isolated Na⁰–Na⁰ atom pair, lowest-energy electronic solution found, head-on encounter, energy as E_CM by scalar-relativistic LDA (remark: not checked against measurements) -> turning-point distance for a collision energy of 1 eV 1.783 Å, turning-point distance for a collision energy of 3 eV 1.529 Å, turning-point distance for a collision energy of 10 eV 1.249 Å, turning-point distance for a collision energy of 30 eV 1.019 Å, turning-point distance for a collision energy of 100 eV 0.776 Å, turning-point distance for a collision energy of 300 eV 0.514 Å
amorphous InGaZnO4 (a-InGaZnO4), O atom (neighbours Ga at 1.89 Å (which has 4 O), Zn at 1.95 Å (4 O), In at 2.30 Å (6 O), In at 2.50 Å (5 O); 3.98 Å from the defect) at an O vacancy (charge +2; the missing O was bonded to 3 In and 1 Zn; nearest metals In at 2.1 Å, Zn at 2.2 Å, In at 2.4 Å, In at 2.9 Å and Ga at 3.0 Å) by r²SCAN (remark: such values missed their lab check; a learned potential made the glass) -> oxygen-17 quadrupolar coupling C_Q 4.02 MHz, electric field gradient asymmetry parameter 0.51
AlN(10-10) with one OH on each surface Al atom and one H on each surface N atom, surface Al atom (bonded to O and 3 N; 1.6 Å below the surface's top heavy atom; one of 6 alike) by HSE06 ΔSCF on r²SCAN+rVV10 geometries (remark: its lab check passed, but had no case like this; the surface is metastable, as it has a lower form; its calibration, in a metal, may not carry over) -> Al 2p3/2 BE (vs. E_vac, one-point calibration to experiment) 78.46 eV
H* on Mo(110), most favorable site, 1.8 H atoms nm⁻² by rev-vdW-DF2 -> z(H) − z(top atoms of clean surface) 1.12 Å, nearest H–Mo separation 1.94 Å, QTAIM charge of H -0.45 e
amorphous In-Ga-Zn oxide (In:Ga:Zn = 2:1:2), In atom (neighbours O at 2.15, 2.15, 2.15, 2.16 and 2.17 Å; nearest metal Zn at 2.94 Å; 4.52 Å from the defect) at an O vacancy holding one H (charge 0; as H on metal; the missing O was bonded to 2 In and 1 Zn; nearest metals Zn at 1.8 Å, In at 2.1 Å, In at 2.4 Å, Zn at 2.9 Å and Ga at 3.6 Å) by r²SCAN (remark: a learned potential made the glass; this form is never the stable one in HSE06) -> s-projected atomic spin population (PAW sphere) 0.001 electrons, p-orbital spin population in the atom's PAW sphere 0.000 electrons, on-site d spin population (PAW sphere) 0.001 electrons
the transition state for diffusion of H into the Rh(111) surface, 1.8 H atoms/nm², between its most stable site up to 2.15 Å deep and that 2.15 to 4.3 Å deep by rev-vdW-DF2 -> z(H) − z(top atoms of clean surface) -2.12 Å, nearest H–Rh separation 1.67 Å, QTAIM charge of H -0.09 e
reaction NH3* + I* → NH2* + HI* on the Al/Co-terminated CoAl(110) surface by RPBE//rev-vdW-DF2 -> E_a relative to separately adsorbed reactants 2.08 eV
alpha-aluminum(III) oxide [R-3c, #167], N on the O site, charge 0, 1 unpaired e⁻, defect conc. 1E20/cm³ by r²SCAN + T-matrix and Boltzmann transport (remark: this method missed its lab check; leaves out scattering by the defect's spin or reorientation) -> average inverse relaxation time for phonon-defect scattering at 2 THz (mass term only) 0.00037 ns⁻¹, average inverse relaxation time for phonon-defect scattering at 3 THz (mass term only) 0.0018 ns⁻¹, average inverse relaxation time for phonon-defect scattering at 4 THz (mass term only) 0.0058 ns⁻¹, average inverse relaxation time for phonon-defect scattering at 6 THz (mass term only) 0.030 ns⁻¹, average inverse relaxation time for phonon-defect scattering at 8 THz (mass term only) 0.075 ns⁻¹, average inverse relaxation time for phonon-defect scattering at 12 THz (mass term only) 2.1 ns⁻¹
gaseous YCp3(PH3) by PBE0-D3(BJ) -> dipole moment of the molecule, μ 2.55 D, HOMO energy level -5.46 eV, theoretical HOMO-LUMO energy gap 4.89 eV, zero-point vibrational energy 732.0 kJ mol⁻¹, standard molar entropy S°_m(298 K) 549 J/(mol K), wavenumber of the strongest IR-active mode in the harmonic approximation 790 cm^-1
W(110) slab, initially bare, with O surface coverage of 14.2 atoms per square nanometre, reaction H2O(g) → O(surface) + H2(g), 0.85 nm² surface cell by r²SCAN+rVV10 (remark: this method missed its lab check) -> mean reaction energy between zero coverage and this coverage -1.76 eV
amorphous 2:2:1 indium-gallium-zinc oxide, O atom (of a hydroxyl; neighbours Ga at 1.91 Å (which has 5 O), Zn at 2.08 Å (5 O); H at 0.971 Å; 0.97 Å from the defect) at interstitial H (charge +1; as a hydroxyl; nearest metals Ga at 2.4 Å, Zn at 2.5 Å, Ga at 2.5 Å, Ga at 2.8 Å and In at 2.9 Å), 1 eV line broadening, absolute energy scale set by the measured peak of ZnO by r²SCAN with a full core hole (remark: not checked against measurements; a learned potential made the glass; includes a lasting rearrangement of the glass) -> O K-edge XAS peak cross-section (1st of 5 peaks) 1.58 Mb, absolute height of the 2nd of 5 peaks in the oxygen K-edge absorption spectrum 0.70 Mb, O K-edge XAS peak height (absolute cross section, 3rd of 5 peaks) 0.63 Mb, photoabsorption cross-section σ at O K-edge peak 4 of 5 0.71 Mb, photoabsorption cross-section σ at O K-edge peak 5 of 5 0.50 Mb
monoclinic HfO2 [P21/c], C on O's site next to N on O's site, charge +2, at a 3-fold site of O, C1 symmetry by PBEsol at r²SCAN's lattice -> C–N bond length at the defect 1.246 Å
α-cristobalite SiO2(101) with 4.9 single silanols per nm², surface O atom (bonded to Si, and to C of the adsorbate; 0.3 Å below the adsorbate-free surface's top heavy atom) beside reacted CH2 (turned into CH3 (with H from the slab, on O)), coverage 0.61 per nm² by PBEsol ΔSCF on r²SCAN+rVV10 geometries (remark: its lab check passed, but had no case like this; other products may be lower) -> O 1s XPS peak position on a binding-energy scale zeroed at the adsorbate-free surface's vacuum level and calibrated with one measured line 538.29 eV, O 1s BE shift from the substrate signal 0.35 eV
oxygen outdiffusion at the ruthenium (0001) surface, θ_O = 1.7 nm⁻², IS: lowest subsurface minimum at depth ≤ 2.15 Å, FS: lowest on-surface minimum by BEEF-vdW on rescaled rev-vdW-DF2 geometries -> overall classical barrier height (ZPE excluded) 0.38 eV
Si-Si scission by HF2⁻(aq) (Si model cluster: SiH2(OH)-SiF3), with 3 extra explicit water molecules and 1 M etchant, via an associative route other than the lowest route identified by r²SCAN-D4/SMD//B3LYP-D4 (remark: this method missed its lab check) -> Gibbs free energy barrier at 25 °C (largest rise from the reactants or any preceding minimum) 24.5 kJ mol⁻¹
freestanding (001)-oriented Hf0.5Zr0.5O2 thin film 6 cation layers thick, cut from the ferroelectric orthorhombic Pca2_1 phase, polarization along c, alternating Hf and Zr planes, 1 F⁻ adsorbed on the positive surface and as many O replaced by F on the negative surface per 26 Å² cell by r²SCAN+rVV10 (remark: not checked against measurements; the k-mesh can miss a band edge) -> E_vac − E_CBM(bulk) at the positive polar face 2.19 eV, electron affinity (EA) based on the bulk conduction band edge, on the face with negative polarisation charge 3.11 eV
single Cu adatom on monolayer MoS2 under 3% of biaxial tension by r²SCAN+rVV10 (remark: this method missed its lab check on metal adatoms; may depend on the cell and k-mesh) -> adsorption energy relative to the free atom (negative = bound) -2.051 eV
reaction Hf(cyclo[CCHCHCHCH])* → Hf* + cyclo[CCHCHCHCH]* on Si-terminated HfSi(210) (axes b < c < a) by rev-vdW-DF2 -> stretched Hf-C bond length in the TS geometry (bond breaking) 3.43 Å, transition-state imaginary-mode wavenumber with immobile slab atoms, sign dropped 65 cm^-1, net atomic Bader charges summed over the adsorbate in the transition state -0.75 e, zero-point energy correction to the forward activation energy -0.04 eV
reaction TiBr4* + SiI3* → TiBr3* + SiBrI3* on the Si-terminated C54-TiSi2(111) surface by optB88-vdW//rev-vdW-DF2 (remark: this method puts whole depositions too far uphill) -> surface reaction energy ΔE, each adsorbate in its own cell 0.90 eV
gas-phase dissociative electron attachment e⁻ + BMeBr2 → BBr2⁻ + CH3 by r²SCAN-D4//ωB97X-D3(BJ) (remark: not checked against measurements) -> minimum energy thermochemically required for the reaction at 0 K 2.73 eV
gaseous Hf(OEt)3, name: triethoxohafnium by binary-encounter-Bethe (BEB) theory on Hartree-Fock orbitals with an ωB97M-V threshold (remark: not checked against measurements; Hartree-Fock's electronic state may differ from DFT's) -> electron-impact total ionization cross section (TICS) at 8 eV 0.518 Å², electron-impact total ionization cross section (TICS) at 10 eV 0.995 Å², electron-impact total ionization cross section (TICS) at 12 eV 1.48 Å², electron-impact total ionization cross section (TICS) at 15 eV 3.42 Å², electron-impact total ionization cross section (TICS) at 20 eV 8.34 Å², electron-impact total ionization cross section (TICS) at 30 eV 16.1 Å²
gaseous GaH2I, name: dihydridoiodogallium by ωB97M-V//ωB97X-D3(BJ) -> contribution of gallium 4p atomic orbitals to the molecular orbital holding the excess electron in the relaxed anion 56 %, contribution of gallium 4s atomic orbitals to the molecular orbital holding the excess electron in the relaxed anion 17 %, contribution of iodine 5p atomic orbitals to the molecular orbital holding the excess electron in the relaxed anion 11 %, contribution of hydrogen 1s atomic orbitals to the molecular orbital holding the excess electron in the relaxed anion 10 %, weight of the relaxed anion's excess-electron orbital outside the span of the occupied free-atom shells 6 %, r_rms (added-electron orbital, anion at its optimized geometry) 2.1 Å
reaction cyclo[C(CHCH3)CHCHCHCH]* → cyclo[C(CH)CHCHCHCH]* + CH3* on Ni-terminated δ-Ni2Si(100) (axes b < a < c) by harmonic transition-state theory on RPBE//rev-vdW-DF2 -> log10 of the forward rate coefficient in s⁻¹ at 200 °C -4.1, log10 of the forward rate coefficient in s⁻¹ at 300 °C -1.0, log10 of the forward rate coefficient in s⁻¹ at 400 °C 1.1, log₁₀(k_−1/s⁻¹), reverse step, per site with θ = 1 for each reacting adsorbate, T = 300 °C 5.4, log10 of the reactive sticking coefficient at 300 °C -10.0
β-Si3N4(0001) with 6.0 OH and 6.0 NH per nm², ordered monolayer of the silanetriol C8H20O3Si (O-H* + R-Si(OH)3 → O-Si(OH)2R* + H2O, R = octyl), 4 molecules per nm², 2 per cell by rev-vdW-DF2 (remark: this kind of calculation missed its lab check; such tilts were far too large; the silanes aren't cross-linked) -> avg. tail tilt vs. surface normal 33 °
amorphous Ga2O3, O atom (bonded to 3 Ga at 1.90 to 2.00 Å), defect-free, quenched sample 1 by LAK on r²SCAN geometries (remark: such values missed their lab check; a learned potential made the glass) -> oxygen-17 quadrupolar coupling C_Q 5.06 MHz
h-BN [P63/mmc], interstitial Mn by HSE06 (remark: a lower state may be missing; less sure for a partly filled d or f shell; the host's gap may be too narrow; this method missed its lab check) -> ε(2+/+) − E_v 1.93 eV, E_c − ε(2+/+) 3.58 eV, ε(+/0) − E_v 3.58 eV, E_c − ε(+/0) 1.93 eV
gaseous Fe(chd)(CO)2, name: dicarbonyl(1,3-cyclohexadiene)iron by r²SCAN-D4//ωB97X-D3(BJ) (remark: not checked against measurements) -> vertical photodetachment energy of the anion 2.21 eV
cubic nickel monoaluminide [Pm-3m, #221], Al vacancy defect by RPBE + transition-state theory with r²SCAN vibrations (remark: the same calculation in r2SCAN missed its lab check on diffusion in compounds; its lowest form is Ni vacancy plus Ni on Al's site) -> log₁₀ of the defect's own diffusivity (cm²/s, not multiplied by defect concentration) at 300 °C -16.8
short-circuited Mo(110)/Pca2_1-Hf0.5Zr0.5O2(001)/Mo(110) heterostructure, 8 cation planes thick, ordered alloy, bcc Mo strained to fit the film, abrupt single-domain model, polarization counted from cubic fluorite, with 1/2 O removed for each outermost cation at its top interface, polarized toward the top interface by RPBE on r²SCAN+rVV10 geometries (remark: not checked against measurements) -> through-thickness electric field in the film (positive along P, negative against it) -3.2 MV/cm
germanium (space group Fd-3m) with a substitutional boron concentration of 1.4×10²¹ atoms/cm³ (3.12 at.%), periodic arrangement of neutral dopant atoms, undoped bulk r2SCAN cell dimensions, without spin-orbit coupling, E_CBM evaluated at L by HSE06 on r²SCAN geometries (remark: not checked against measurements) -> energy separation of the Γ valley from the lowest conduction band minimum in the undoped crystal -0.047 eV, dopant-induced change in the offset of the zone-center conduction valley from the band edge -0.007 eV, height of the valley at 0.81 of the Γ-to-X distance above the bottom of the conduction band in the pure host 0.323 eV, change with doping in the height above the conduction band edge of the valley lying 0.81 of the way from Γ to X 0.024 eV
non-crystalline TiO2 with 4.1 surface OH groups per square nanometer, reaction O-H* + MoOF4 → O-MoOF3* + HF, 1.46 nm² surface unit cell, gas-phase pressure of 10 Pa by transition-state theory on rev-vdW-DF2//r²SCAN+rVV10 (remark: this method missed its lab check on sticking probabilities; one patch of a glass that a learned potential made) -> activation energy of the reaction from the adsorbed state, from the local Arrhenius slope at 250 °C 0.48 eV, common logarithm of the forward reaction rate coefficient (per second, from the adsorbed state) at 250 °C 8.1, log10 of the reverse rate constant in s⁻¹ at 250 °C 11.4, log10 of the fraction of impinging molecules that react at 250 °C -0.5
gas-phase dissociative ionization e⁻ + Co(MeCp)(CO) → Co(CO) + MeCp⁺ + 2 e⁻ by r²SCAN-D4//ωB97X-D3(BJ) (remark: not checked against measurements; a ground state's spin is unsure) -> minimum energy thermochemically required for the reaction at 0 K 11.63 eV